{"compound": "WC", "space_group": "P-6m2", "system": "Be on the W site, chemical potentials bounded by the elemental phases or spontaneous vacancy formation, competing compounds not considered", "method": "PBEsol on r²SCAN geometries", "remark": "not checked against measurements; may not be converged with the cell's size", "Be impurity formation energy in the W-rich limit, referenced to bulk Be [eV]": 4.69, "Be impurity formation energy in the C-rich limit, referenced to bulk Be [eV]": 4.20}
{"compound": "o-HfO2", "space_group": "Pca2_1", "system": "interstitial H atom complexed with La on the Hf site, charge +1, spin 1/2, about C1 symmetry, nucleus: O with 1 O at 2.07 Å and 4 Hf at 2.21 to 2.29 Å, 2.07 Å from the atom with the most spin", "method": "r²SCAN on HSE06 geometries", "remark": "a lower, rearranged state exists; the electron may be partly the host's own", "C_Q(¹⁷O) [MHz]": -5.81, "integrated spin magnetization in the atom's Voronoi volume [electrons]": 0.378}
{"compound": "2H-MoS2", "space_group": "P63/mmc", "system": "Cl on S's site next to P on S's site, 2H polytype, at the measured lattice, charge 0, atom: P with 3 Mo at 2.43 Å, part of the defect", "method": "DFT (r2SCAN)", "QTAIM atomic charge of P in the ground state [e]": -0.40}
{"compound": "(-111)-oriented HfF4 surface", "system": "ligand transfer F* + AlCl(CH3)2 → Cl* + AlF(CH3)2, which hands Cl to a top Hf atom (originally bonded to 6 F), surface unit cell of 1.78 nm²", "method": "ωB97M-V//r²SCAN+rVV10", "remark": "r2SCAN+rVV10 missed its lab check on barriers; a higher saddle may lie on the way; a lower path may exist; a more strongly bound state lies off this path", "maximum energy climb along the path through desorption, from any state to a later one [eV]": 1.68}
{"compound": "(2×1) Ge(100) with H on every dimer atom, one each, plus 2.3 adsorbed HF per nm²", "system": "reaction HF(g) → HF(surface, split or whole), surface unit cell of 1.28 nm²", "method": "HSE06//r²SCAN+rVV10", "remark": "r2SCAN+rVV10 missed its lab check on metals; a rebuilt layer, which a real surface needn't reach", "mean energy of reaction for building up this coverage from zero [eV]": -0.26, "mean ΔE_rxn from 1.6 nm⁻² up to this coverage [eV]": -0.27}
{"compound": "Co(iPr-dad)2 adsorbed on Co/Si-terminated CoSi2(110)", "system": "iPr-dad: 1,4-diisopropyl-1,4-diazabutadiene", "method": "rev-vdW-DF2", "remark": "this method missed its lab check on binding energies", "ΔG_ads (harmonic approximation, 200 °C, 10 Pa) [eV]": 0.03, "ΔG_ads (harmonic approximation, 300 °C, 10 Pa) [eV]": 0.37, "ΔG_ads (harmonic approximation, 400 °C, 10 Pa) [eV]": 0.70}
{"compound": "gaseous GeH3(SMe)", "system": "name: (methanethiolato)germane", "method": "binary-encounter-Bethe (BEB) theory on G0W0 levels//ωB97X-D3(BJ)", "remark": "not checked against measurements", "total ionization cross section at an incident electron energy of 70 eV [Å²]": 12.0, "total ionization cross section at an incident electron energy of 100 eV [Å²]": 11.2, "total ionization cross section at an incident electron energy of 200 eV [Å²]": 8.37, "total ionization cross section at an incident electron energy of 500 eV [Å²]": 4.67, "total ionization cross section at an incident electron energy of 1000 eV [Å²]": 2.77}
{"compound": "α-Al2O3", "space_group": "R-3c", "system": "Cl on the O site, total magnetization (μB): 1 for q = 0, 0 for q = -1", "method": "hybrid DFT (HSE06)", "remark": "one charge is never the lowest (negative U); from an extrapolated curve; such values missed their lab check", "E_rel (q = -1, from the q = 0 geometry) [eV]": 1.59, "electron–phonon coupling strength (Huang–Rhys factor) in charge state -1, from the geometry of charge state 0": 24}
{"compound": "baddeleyite (ZrO2)", "system": "Tc on the Zr site, total magnetization (μB): 1 for q = +2, 2 for q = +1", "method": "HISS", "remark": "such values missed their lab check", "E_rel (q = +2, from the q = +1 geometry) [eV]": 1.05, "electron–phonon coupling strength (Huang–Rhys factor) in charge state +2, from the geometry of charge state +1": 23, "effective phonon energy ħΩ in charge state +2, along the +2/+1 configuration coordinate [meV]": 39, "E_rel (q = +1, from the q = +2 geometry) [eV]": 1.14, "electron–phonon coupling strength (Huang–Rhys factor) in charge state +1, from the geometry of charge state +2": 26, "effective phonon energy ħΩ in charge state +1, along the +2/+1 configuration coordinate [meV]": 38}
{"compound": "H3PO4-assisted aqueous hydrolysis of the Si-O bond in SiF2-O of the strained-SiO2 ring model SiF2O(SiH2O)", "system": "3 additional explicit H₂O, etchant at 1 mol L⁻¹, associative reaction path", "method": "ωB97M-V/SMD//B3LYP-D4", "remark": "this method missed its lab check; no saddle was found, so a constrained structure stands in for it", "electronic energy of transition state 1 (silicon–oxygen bond formation) referenced to the infinitely separated reactants [kJ mol⁻¹]": -27.9}
{"compound": "a-InGaZnO (In:Ga:Zn = 4:2:3)", "system": "O atom (bonded to 2 In and 1 Zn; to 1 In, 1 Ga and 1 Zn without the defect; 2.52 Å from the defect) at an O vacancy with one H 2.7 Å away (charge -1; as H on metal; the missing O was bonded to 1 In, 1 Ga and 1 Zn; the metals nearest to the vacant site are Zn at 1.8 Å, In at 1.8 Å, In at 2.8 Å, In at 2.9 Å and Ga at 3.1 Å)", "method": "LAK on r²SCAN geometries", "remark": "such values missed their lab check; a learned potential made the glass; metals trap two of the electrons, and in HSE06 such forms are almost never as stable as charge +1", "NQCC C_Q for ¹⁷O [MHz]": 1.74}
{"compound": "AlN in the NaCl (B1) structure containing 8.33% beryllium and 8.33% tin on the metal sites", "system": "fully relaxed, single Al40Be4Sn4N48 SQS", "method": "DFT-PBEsol", "remark": "the same calculation in r2SCAN+rVV10 missed its lab check", "E − E_wz [meV per formula unit]": 285.8}
{"compound": "Al/Ni-terminated (110) face of NiAl with one zirconium atom substituted at a top-layer aluminum site", "method": "r²SCAN+rVV10 on rescaled rev-vdW-DF2 geometries", "remark": "the same calculation in rev-vdW-DF2 missed its lab check on pure metals", "substitution energy of Zr for Al relative to bulk Zr and bulk Al [eV]": 0.21, "solute segregation energy (zero at the corresponding site 4.2 Å deep, negative where this site is more stable) [eV]": -1.04}
{"compound": "TaTiN2", "space_group": "I4_1/amd", "system": "interstitial O (O(i)) diffusion, via kick-out of N by O, along the slowest diffusion direction, in the (001) plane", "method": "RPBE + harmonic transition-state theory on rescaled r²SCAN geometries and vibrations", "remark": "not checked against measurements; the real crystal is probably full of vacancies, unlike this ideal one; one saddle of the network is mostly a move of host atoms, with an assumed prefactor; most of the impurity would be trapped at vacancies, so a measured diffusivity would be lower", "log10 of the diffusion coefficient in m²/s at 100 °C": -23.0, "log10 of the diffusion coefficient in m²/s at 400 °C": -15.9, "log10 of the diffusion coefficient in m²/s at 800 °C": -12.6, "diffusion activation energy Q (from the slope of the Arrhenius plot at 400 °C) [eV]": 1.18, "log10 of the diffusion pre-exponential factor D_0 (m²/s) at 400 °C": -7.1}
{"compound": "the reaction HCl* → Cl* + H* on Al-terminated Al3Ti(110) precovered with 11.4 Cl per nm²", "system": "1.4 nm² cell", "method": "harmonic transition-state theory on r²SCAN+rVV10//rev-vdW-DF2", "remark": "the same calculation in rev-vdW-DF2 missed its lab check on clean surfaces' barriers; the layer has a lower arrangement that the search missed; the surface itself rearranges; counts from the reactant's rearranged layer; the top may be too high, as its layer is in a higher form than the reactant's; may include a further rebuilding of the surface", "log₁₀ of the reaction probability per gas-surface collision at 300 °C, without blocking by the layer": -5.4}
{"compound": "dissociation of adsorbed MoO2Cl2 into adsorbed MoOCl2 and O on Si-precovered Mo(321) (5.4 Si atoms per nm²)", "system": "1.11 nm² surface supercell", "method": "harmonic transition-state theory on optB88-vdW//rev-vdW-DF2", "remark": "the same calculation in rev-vdW-DF2 missed its lab check on clean surfaces' barriers; may be too fast, as any rise to the separated fragments isn't counted", "log10 of the probability of reaction per surface impingement from the gas at 300 °C": 0.0}
{"compound": "ferroelectric orthorhombic (Pca2_1) Hf0.5Zr0.5O2(111) sandwiched between short-circuited Rh(111) electrodes", "system": "6 cation planes thick, ordered alloy, fcc Rh strained to fit the film, abrupt single-domain model, polarization counted from cubic fluorite, with 1 O removed for each outermost cation at its top interface, polarized toward the top interface, at the interface that the polarization points toward", "method": "r²SCAN+rVV10", "remark": "not checked against measurements", "surface density of contacts between the film's Zr and the electrode's Rh [per nm²]": 17.7, "d_min(Zr_film–Rh_electrode) [Å]": 2.44, "average Zr–Rh contact length (Zr in the film, Rh in the electrode) [Å]": 2.87, "surface density of contacts between the film's Hf and the electrode's Rh [per nm²]": 22.1, "d_min(Hf_film–Rh_electrode) [Å]": 2.52, "average Hf–Rh contact length (Hf in the film, Rh in the electrode) [Å]": 3.11}
{"compound": "Si", "system": "substitutional Ir impurity, total magnetization (μB): 1 for q = 0, 0 for q = -1", "method": "DD-r²SCAN", "remark": "from an extrapolated curve; such barriers missed their lab check, and real ones can be far lower", "electron capture barrier E_b (classical, CCD, initial charge state q = 0) [eV]": 0.00}
{"compound": "amorphous Ga-Zn oxide (Ga:Zn = 2:1)", "system": "Ga atom (bonded to 4 O; 3.32 Å from the defect) at an O vacancy holding two H (charge 0; as two H on metals; the missing O was bonded to 2 Ga and 1 Zn; nearest metals Ga at 2.0 Å, Zn at 2.0 Å, Ga at 2.3 Å, Ga at 3.2 Å and Ga at 3.2 Å)", "method": "DFT (r2SCAN)", "remark": "such values missed their lab check; a learned potential made the glass", "⁷¹Ga quadrupolar coupling constant C_Q [MHz]": -16.1, "EFG asymmetry parameter η": 0.86}
{"compound": "reaction Pt(CH3)2(CO)2* + H* → Pt(CH3)(CO)2* + CH4* on Si-terminated PtSi(011) (axes b < a < c) precovered with 2.5 H per nm²", "system": "1.58 nm² surface supercell", "method": "optB88-vdW//rev-vdW-DF2", "remark": "the same calculation in rev-vdW-DF2 missed its lab check on clean surfaces' barriers; it may split as it lands", "E_act vs. separately adsorbed reactants [eV]": 1.23}
{"compound": "wurtzite BeO", "space_group": "P6_3mc", "system": "interstitial H atom complexed with F on the O site, charge 0, Cs symmetry, local vibrational mode: the 2nd highest of 3, a bend or wag of H across its bonds to Be and Be", "method": "PBEsol at r²SCAN's lattice", "harmonic wavenumber [cm-1]": 1328}
{"compound": "amorphous Si3N4 slab bearing 4.3 NH2 and 4.3 NH per square nanometer of surface", "system": "etch step (*N)3Si(NH2) + HF(g) + H2O(g) → (*N)2SiF(NH2) + *NH + H2O(g) (HF breaking the Si-N back bond, with H2O as the proton's relay), scission of the 1.79 Å bond at the Si with starting Si-N bonds of 1.73, 1.73, 1.79 and 1.79 Å, in-plane cell area 1.16 nm²", "method": "rev-vdW-DF2//r²SCAN+rVV10", "remark": "r2SCAN+rVV10 missed its lab check on barriers; a higher saddle may lie on the way; a lower path may exist; its edge-sharing tetrahedra may be unusually reactive; one patch of a glass that a learned potential made; one site of one small amorphous model; the product has a lower form; the surface is metastable, as it has a lower form", "reverse barrier height measured from the adsorbed product state [eV]": 0.51}
{"compound": "gas-phase ligand-exchange reaction TiI4 + GeH4 → TiHI3 + GeH3I", "method": "r²SCAN-D4//ωB97X-D3(BJ)", "remark": "not checked against measurements", "enthalpy change from reactants to products at 298 K [kJ mol⁻¹]": 106.8}
{"compound": "rock salt Al0.75Sc0.25N with As on 8.33% of the anion sites", "system": "fully relaxed, single Al36Sc12N44As4 SQS", "method": "r²SCAN+rVV10", "average volume per cation [Å3]": 20.32}